Simulation summary

Task: estimate the PET-MAD-S 1.6+D3(BJ) (machine-learned potential) result for monoclinic Zr2SnSSe5 in Cm, #8 ((001)-plane biaxial strain: +1.6%).
Answer: volume 25.7 Å³/atom

Q: What does HSE give for rhombohedral CsNa2As in R3m, #160?
A: The lattice constant a is 5.108 Å, the lattice constant c is 19.75 Å, the density is 2.833 g/cm³ and the mean distance to the nearest neighbour is 3.110 Å.